First-principles data

With LDA, we obtain for a 2D sheet of SnPtS2Se2 in No. 12 (2 monolayers) an electron effective mass of 0.51 electron masses. With PBE, we obtain for In3Ga3Al2N8 in No. 8 an electron effective mass of 0.12 electron masses. With PBE, we obtain for Cs2PtCl3Br3 in R3m an electron effective mass of 0.86 electron masses. Calculations on a 2D sheet of BiSb5Te9 in No. 8 (1-layer-thick film) with PBE+D3(BJ) yield an electron effective mass of 0.10 electron masses. With PBEsol+D3, we obtain for SnGe3Si4C8 in No. 160 an electron effective mass of 0.32 electron masses. With r2SCAN+D3(BJ), we obtain for a 2D sheet of Sb4SSe3Te2 in No. 8 (1-layer-thick film) (remark: doubtful) an electron effective mass of 0.15 electron masses. With PBEsol, we obtain for AlAsO4 in No. 82 an electron effective mass of 0.59 electron masses. With r2SCAN, we obtain for K5NaSb2 in P3m1 an electron effective mass of 0.15 electron masses. With PBEsol, we obtain for SnGeSi6O16 in C2 an electron effective mass of 0.86 electron masses. With r2SCAN+rVV10, we obtain for HfSnGe4Si2O16 in No. 8 an electron effective mass of 0.33 electron masses. Calculations on a 2D sheet of Pb8Se5S3 with optB88-vdW yield an electron effective mass of 0.15 electron masses. With PBE, we obtain for LuBiV2O8 in No. 82 (remark: doubtful) an electron effective mass of 2.50 electron masses.